Simulation summary

We ran rev-vdW-DF2 on the reaction MoCp2Cl2* → MoCp2Cl* + Cl* on Mo(110) precovered with 11.4 H per nm² (supercell area of 1.75 nm²) and found that its Mo-Cl distance in the transition state (breaking bond) is 3.06 Å, its magnitude of the transition state's imaginary frequency (rigid slab) is 34 cm-1, its net Bader charge on the adsorbate in the transition state is -0.55 e and its zero-point correction to the forward barrier is -0.02 eV.
When a Zn atom (bonded to 4 O at 1.88 to 2.09 Å) in amorphous indium-zinc oxide (1:5 In:Zn) (quenched sample no. 5, free of defects) is calculated with HSE06 on r²SCAN geometries (remark: such values missed their lab check; a learned potential made the glass), the quadrupole coupling C_Q of ⁶⁷Zn is -25.6 MHz.
We ran HSE06 hybrid DFT on an O atom (bonded to 1 Si at 1.60 Å and 2 Hf at 2.24 to 2.27 Å; 3.6 Å from the defect's centre; at the interface) at interstitial H (charge +1; 3.3 Å into the amorphous SiO2 from the interface) in a stack of monoclinic HfO2(001) on amorphous SiO2 (remark: one small model of the interface) and found that its intrinsic-atomic-orbital (IAO) charge of O (ground state) is -0.88 e.
When polar orthorhombic (Pca21) HfO2 with uncompensated vacancies on 3.12% of the O sites ((111) film at 0% biaxial strain, Hf32O62 cell, uniform polarization reversal with the polar and spacer layers swapping roles) is calculated with r2SCAN meta-GGA (remark: not checked against measurements; another path to the same state is lower), the switching barrier is 79.8 meV per formula unit.
We ran rev-vdW-DF2 on the reaction HfCpCl3(g) + 5/9 Si3H8(g) → HfSi(s) + 5/9 CpH(g) + 2/3 SiCl2(g) + 10/9 C2H4(g) + 5/3 HCl(g) (remark: this method missed its lab check, putting depositions too far uphill) and found that its electronic reaction energy is 3.47 eV, its reaction free energy with each gas at 1 bar (200 °C) is 2.01 eV, its reaction free energy with each gas at 1 bar (300 °C) is 1.69 eV and its reaction free energy with each gas at 1 bar (400 °C) is 1.39 eV.
We ran transition-state theory with Eckart tunneling on PW6B95-D3(BJ)//ωB97X-D3(BJ) on the gas-phase reaction CoCp2 + Si(NH2)4 → Co(NH2)Cp + Si(NH2)3(cyclo[CHCHCHCHCH]) (second reactant: a molecular model of an amino group; surface modeled: silicon nitride) (remark: not checked against measurements; another of the model's groups binds in the highest saddle, which may lie too low; needs a change of spin, so may be far slower; a path in another spin may be far faster) and found that its log10 of the rate constant in cm³ molecule⁻¹ s⁻¹ (100 °C, quartet path, high-pressure limit) is -32.4, its log10 of the rate constant in cm³ molecule⁻¹ s⁻¹ (200 °C, quartet path, high-pressure limit) is -28.7, its log10 of the rate constant in cm³ molecule⁻¹ s⁻¹ (300 °C, quartet path, high-pressure limit) is -26.3 and its log10 of the rate constant in cm³ molecule⁻¹ s⁻¹ (400 °C, quartet path, high-pressure limit) is -24.6.
When the gas-phase dissociative electron attachment e⁻ + MnCp(CO)(NCMe) → MnCp(NCMe)⁻ + CO (NCMe: acetonitrile) is calculated with B2GP-PLYP-D3(BJ)//ωB97X-D3(BJ) (remark: not checked against measurements; a ground state's spin is unsure; spin-contaminated; an electronic state is unsure), the thermochemical threshold energy at 0 K is 0.52 eV.
We ran r²SCAN on HSE06 geometries on substitutional titanium on the magnesium site neighboring substitutional boron on the magnesium site in magnesium oxide (MgO) in Fm-3m (charge -1, spin 1, about Cs symmetry, nucleus: Ti with 6 O at 2.08 to 2.28 Å and 1 B at 2.17 Å, part of the defect and with the most spin) and found that its net spin on the atom (in its Voronoi cell) is 1.219 electrons.